DFT results

[hybrid DFT (HSE06)] In2Pt2CdMg (space group P-4m2, #115): average DOS within approximately ±0.2 eV of the Fermi level = 0.407 states/eV per atom
[DFT (r2SCAN)] AlIr3Ti2 (space group P4/mmm, #123): average DOS within approximately ±0.2 eV of the Fermi level = 0.544 states/eV per atom, Hill shear modulus = 113.8 GPa, Hill-averaged Young's modulus = 296.0 GPa, elastic tensor component C11 = 460.6 GPa, elastic tensor component C12 = 116.2 GPa, elastic tensor component C13 = 171.3 GPa